First-principles data

- monoclinic ZrO₂ (P2₁/c, #14), C_O–Ta_Zr complex, lowest-energy configuration for each charge state: DFT-r2SCAN (remark: not checked against measurements) algebraically smallest eigenvalue of Pij, the elastic dipole tensor, in the -1 charge state with EF at the valence-band edge (positive if the crystal expands) -1.9 eV, intermediate principal double-force moment of the defect (elastic dipole, positive = expansive), charge -1, Fermi level at the top of the valence band 1.6 eV, P_max(q = -1, EF = E_VBM), largest eigenvalue of the elastic dipole tensor (positive = expansion) 5.0 eV
- bixbyite Y₂O₃, Ca_Y–Hf_Y complex, lowest-energy configuration for each charge state: DD-r2SCAN (remark: not checked against measurements) P_min (q = 0), lowest principal value of the elastic dipole tensor Pij (P > 0 for expansion) -7.6 eV, P2 (q = 0), elastic dipole tensor eigenvalue with P1 ≤ P2 ≤ P3 (positive for expansion) -6.1 eV, highest principal component of the elastic dipole tensor, P_max (charge state 0, positive for expansion of the host) -4.1 eV
- rock salt TaC (Fm3̄m, #225), In_Ta–V_Ta complex, lowest-energy structure on the migration pathway: RPBE (remark: a rival form or path lies close; not checked against measurements) algebraically smallest eigenvalue of Pij, the elastic dipole tensor (positive if the crystal expands) 2.1 eV, middle principal value of the elastic dipole tensor Pij (positive = expands the crystal) 4.6 eV, P1 (elastic dipole principal values ordered P1 ≥ P2 ≥ P3, positive for dilatation of the crystal) 4.6 eV
- theta-Al₂O₃ (C2/m, #12), N_O–Si_Al complex, lowest-energy configuration for each charge state: DD-r2SCAN (remark: not checked against measurements) P_min (q = 0), lowest principal value of the elastic dipole tensor Pij (P > 0 for expansion) -3.3 eV, P2 (q = 0), elastic dipole tensor eigenvalue with P1 ≤ P2 ≤ P3 (positive for expansion) -1.5 eV, highest principal component of the elastic dipole tensor, P_max (charge state 0, positive for expansion of the host) 1.7 eV
- wurtzite GaN (P63mc), B on Ga's site next to Mg on Ga's site, in its lowest form at each charge: DFT-r2SCAN (remark: not checked against measurements) P_min (q = 0), lowest principal value of the elastic dipole tensor Pij (P > 0 for expansion) -10.9 eV, P2 (q = 0), elastic dipole tensor eigenvalue with P1 ≤ P2 ≤ P3 (positive for expansion) -5.2 eV, highest principal component of the elastic dipole tensor, P_max (charge state 0, positive for expansion of the host) 1.8 eV
- m-HfO₂, S_O–Zr_Hf complex, lowest-energy configuration for each charge state: DFT-HSE06 (remark: not checked against measurements) algebraically smallest eigenvalue of Pij, the elastic dipole tensor, in the +2 charge state with EF at the valence-band edge (positive if the crystal expands) 5.7 eV, intermediate principal double-force moment of the defect (elastic dipole, positive = expansive), charge +2, Fermi level at the top of the valence band 12.1 eV, P_max(q = +2, EF = E_VBM), largest eigenvalue of the elastic dipole tensor (positive = expansion) 18.9 eV
- α-quartz GeO₂, Al_Ge–N_O complex, lowest-energy configuration for each charge state: DFT-HSE06 (remark: the pair may not be bound; the supercell may bias an open shell's anisotropy; not checked against measurements) algebraically smallest eigenvalue of Pij, the elastic dipole tensor, in the -1 charge state with EF at the valence-band edge (positive if the crystal expands) 0.0 eV, intermediate principal double-force moment of the defect (elastic dipole, positive = expansive), charge -1, Fermi level at the top of the valence band 0.7 eV, P_max(q = -1, EF = E_VBM), largest eigenvalue of the elastic dipole tensor (positive = expansion) 3.1 eV
- hexagonal La2O3 (P-3m1), Hf on La's site next to Si on La's site, in its lowest form at each charge: DFT-HSE06 (remark: not checked against measurements) algebraically smallest eigenvalue of Pij, the elastic dipole tensor, in the +2 charge state with EF at the valence-band edge (positive if the crystal expands) -19.7 eV, intermediate principal double-force moment of the defect (elastic dipole, positive = expansive), charge +2, Fermi level at the top of the valence band -15.6 eV, P_max(q = +2, EF = E_VBM), largest eigenvalue of the elastic dipole tensor (positive = expansion) 4.1 eV
- monoclinic Ga₂O₃, S_O–Zn_Ga complex, lowest-energy configuration for each charge state: DD-r2SCAN (remark: not checked against measurements) algebraically smallest eigenvalue of Pij, the elastic dipole tensor, in the +1 charge state with EF at the valence-band edge (positive if the crystal expands) 6.9 eV, intermediate principal double-force moment of the defect (elastic dipole, positive = expansive), charge +1, Fermi level at the top of the valence band 18.9 eV, P_max(q = +1, EF = E_VBM), largest eigenvalue of the elastic dipole tensor (positive = expansion) 22.8 eV
- zircon-type ZrSiO₄, Y_Zr–Hᵢ complex, lowest-energy configuration for each charge state: DD-r2SCAN (remark: the pair may not be bound; not checked against measurements) algebraically smallest eigenvalue of Pij, the elastic dipole tensor, in the -2 charge state with EF at the valence-band edge (positive if the crystal expands) 10.7 eV, intermediate principal double-force moment of the defect (elastic dipole, positive = expansive), charge -2, Fermi level at the top of the valence band 17.5 eV, P_max(q = -2, EF = E_VBM), largest eigenvalue of the elastic dipole tensor (positive = expansion) 26.1 eV
- CuAu-type In₀.₅Ga₀.₅As, Mo_Ga defect, ordered alloy, ground-state structure in each charge state: DFT-HSE06 (remark: not checked against measurements) algebraically smallest eigenvalue of Pij, the elastic dipole tensor, in the +1 charge state with EF at the valence-band edge (positive if the crystal expands) -0.5 eV, intermediate principal double-force moment of the defect (elastic dipole, positive = expansive), charge +1, Fermi level at the top of the valence band 2.7 eV, P_max(q = +1, EF = E_VBM), largest eigenvalue of the elastic dipole tensor (positive = expansion) 2.7 eV
- diamond cubic Si (Fd3̄m, #227), Au_Si–Naᵢ complex, lowest-energy configuration for each charge state: DFT-HSE06 (remark: the spin is unsure) P_min (q = 0), lowest principal value of the elastic dipole tensor Pij (P > 0 for expansion) 0.4 eV, P2 (q = 0), elastic dipole tensor eigenvalue with P1 ≤ P2 ≤ P3 (positive for expansion) 13.8 eV, highest principal component of the elastic dipole tensor, P_max (charge state 0, positive for expansion of the host) 15.0 eV
- wurtzite AlN (P6₃mc, #186), Sc_Al–Zr_Al complex, lowest-energy configuration for each charge state: DD-r2SCAN (remark: not checked against measurements) algebraically smallest eigenvalue of Pij, the elastic dipole tensor, in the -1 charge state with EF at the valence-band edge (positive if the crystal expands) 7.2 eV, intermediate principal double-force moment of the defect (elastic dipole, positive = expansive), charge -1, Fermi level at the top of the valence band 34.6 eV, P_max(q = -1, EF = E_VBM), largest eigenvalue of the elastic dipole tensor (positive = expansion) 34.7 eV
- cuprite Cu₂O, N_O–Zn_Cu complex, lowest-energy configuration for each charge state: DD-r2SCAN (remark: not checked against measurements) P_min (q = 0), lowest principal value of the elastic dipole tensor Pij (P > 0 for expansion) 0.7 eV, P2 (q = 0), elastic dipole tensor eigenvalue with P1 ≤ P2 ≤ P3 (positive for expansion) 0.7 eV, highest principal component of the elastic dipole tensor, P_max (charge state 0, positive for expansion of the host) 1.3 eV
- cubic CaF₂, Na_Ca–Hᵢ complex, lowest-energy configuration for each charge state: DFT-r2SCAN (remark: not checked against measurements) P_min (q = 0), lowest principal value of the elastic dipole tensor Pij (P > 0 for expansion) -0.2 eV, P2 (q = 0), elastic dipole tensor eigenvalue with P1 ≤ P2 ≤ P3 (positive for expansion) 1.5 eV, highest principal component of the elastic dipole tensor, P_max (charge state 0, positive for expansion of the host) 5.1 eV
- MgO (Fm3̄m, #225), N_O–Ti_Mg complex, lowest-energy configuration for each charge state: DFT-HSE06 (remark: not checked against measurements) algebraically smallest eigenvalue of Pij, the elastic dipole tensor, in the +1 charge state with EF at the valence-band edge (positive if the crystal expands) 2.6 eV, intermediate principal double-force moment of the defect (elastic dipole, positive = expansive), charge +1, Fermi level at the top of the valence band 2.7 eV, P_max(q = +1, EF = E_VBM), largest eigenvalue of the elastic dipole tensor (positive = expansion) 2.7 eV
- cubic GaAs, Be_Ga–Hᵢ complex, lowest-energy configuration for each charge state: DFT-HSE06 P_min (q = 0), lowest principal value of the elastic dipole tensor Pij (P > 0 for expansion) -1.9 eV, P2 (q = 0), elastic dipole tensor eigenvalue with P1 ≤ P2 ≤ P3 (positive for expansion) -1.9 eV, highest principal component of the elastic dipole tensor, P_max (charge state 0, positive for expansion of the host) 2.0 eV
- 4H-SiC (P63mc), Be on Si's site next to interstitial O, in its lowest form at each charge: DFT-r2SCAN (remark: not checked against measurements) algebraically smallest eigenvalue of Pij, the elastic dipole tensor, in the -2 charge state with EF at the valence-band edge (positive if the crystal expands) 0.3 eV, intermediate principal double-force moment of the defect (elastic dipole, positive = expansive), charge -2, Fermi level at the top of the valence band 5.3 eV, P_max(q = -2, EF = E_VBM), largest eigenvalue of the elastic dipole tensor (positive = expansion) 27.3 eV
- zinc blende GaSb, Zn_Ga–Hᵢ complex, lowest-energy configuration for each charge state: DFT-r2SCAN (remark: not checked against measurements) P_min (q = 0), lowest principal value of the elastic dipole tensor Pij (P > 0 for expansion) 3.2 eV, P2 (q = 0), elastic dipole tensor eigenvalue with P1 ≤ P2 ≤ P3 (positive for expansion) 3.2 eV, highest principal component of the elastic dipole tensor, P_max (charge state 0, positive for expansion of the host) 4.4 eV
- rock salt TiN, Be_Ti defect: RPBE (remark: not checked against measurements) algebraically smallest eigenvalue of Pij, the elastic dipole tensor (positive if the crystal expands) -5.6 eV, middle principal value of the elastic dipole tensor Pij (positive = expands the crystal) -5.6 eV, P1 (elastic dipole principal values ordered P1 ≥ P2 ≥ P3, positive for dilatation of the crystal) -2.0 eV
- HfZrO4 (Pc), N on O's site next to Sr on Hf's site, an ordered alloy, in its lowest form at each charge: DFT-HSE06 (remark: the supercell may bias an open shell's anisotropy; not checked against measurements) algebraically smallest eigenvalue of Pij, the elastic dipole tensor, in the +2 charge state with EF at the valence-band edge (positive if the crystal expands) 15.6 eV, intermediate principal double-force moment of the defect (elastic dipole, positive = expansive), charge +2, Fermi level at the top of the valence band 22.6 eV, P_max(q = +2, EF = E_VBM), largest eigenvalue of the elastic dipole tensor (positive = expansion) 34.4 eV
- β-Si3N4 (P63/m), P on Si's site next to Ti on Si's site, in its lowest form at each charge: DFT-HSE06 (remark: not checked against measurements) algebraically smallest eigenvalue of Pij, the elastic dipole tensor, in the +1 charge state with EF at the valence-band edge (positive if the crystal expands) 2.3 eV, intermediate principal double-force moment of the defect (elastic dipole, positive = expansive), charge +1, Fermi level at the top of the valence band 5.3 eV, P_max(q = +1, EF = E_VBM), largest eigenvalue of the elastic dipole tensor (positive = expansion) 10.0 eV
- bixbyite Sc₂O₃, Coᵢ defect, lowest-energy structure on the migration pathway: DFT-PBEsol (remark: the supercell may bias an open shell's anisotropy; not checked against measurements) algebraically smallest eigenvalue of Pij, the elastic dipole tensor, in the +1 charge state with EF at the valence-band edge (positive if the crystal expands) 5.8 eV, intermediate principal double-force moment of the defect (elastic dipole, positive = expansive), charge +1, Fermi level at the top of the valence band 5.8 eV, P_max(q = +1, EF = E_VBM), largest eigenvalue of the elastic dipole tensor (positive = expansion) 7.9 eV
- wurtzite ZnO, Al_Zn–Cu_Zn complex, lowest-energy configuration for each charge state: DD-r2SCAN (remark: not checked against measurements) algebraically smallest eigenvalue of Pij, the elastic dipole tensor, in the +1 charge state with EF at the valence-band edge (positive if the crystal expands) -4.0 eV, intermediate principal double-force moment of the defect (elastic dipole, positive = expansive), charge +1, Fermi level at the top of the valence band -2.1 eV, P_max(q = +1, EF = E_VBM), largest eigenvalue of the elastic dipole tensor (positive = expansion) -0.5 eV
- rhombohedral LaAlO₃, Sb_Al defect, lowest-energy configuration for each charge state: DD-r2SCAN (remark: rough, as the host's stress is far from linear; not checked against measurements) P_min (q = 0), lowest principal value of the elastic dipole tensor Pij (P > 0 for expansion) 14.6 eV, P2 (q = 0), elastic dipole tensor eigenvalue with P1 ≤ P2 ≤ P3 (positive for expansion) 37.8 eV, highest principal component of the elastic dipole tensor, P_max (charge state 0, positive for expansion of the host) 37.8 eV
- bixbyite In2O3 (Ia-3), Ge on In's site next to Mg on In's site, in its lowest form at each charge: DFT-HSE06 (remark: not checked against measurements) P_min (q = 0), lowest principal value of the elastic dipole tensor Pij (P > 0 for expansion) -17.9 eV, P2 (q = 0), elastic dipole tensor eigenvalue with P1 ≤ P2 ≤ P3 (positive for expansion) -16.4 eV, highest principal component of the elastic dipole tensor, P_max (charge state 0, positive for expansion of the host) -13.2 eV
- ZB InP, In_P defect, lowest-energy configuration for each charge state: DFT-r2SCAN algebraically smallest eigenvalue of Pij, the elastic dipole tensor, in the -1 charge state with EF at the valence-band edge (positive if the crystal expands) 5.6 eV, intermediate principal double-force moment of the defect (elastic dipole, positive = expansive), charge -1, Fermi level at the top of the valence band 9.1 eV, P_max(q = -1, EF = E_VBM), largest eigenvalue of the elastic dipole tensor (positive = expansion) 9.1 eV